DFT results

With DFT-r2SCAN, we obtain for Hf2B2N (R-3m) a shear modulus of 218 GPa and a Young's modulus of 512 GPa.

Calculations on K2MnV2O7 (P-421m) with r2SCAN+U yield a shear modulus of 17 GPa and a Young's modulus of 44 GPa.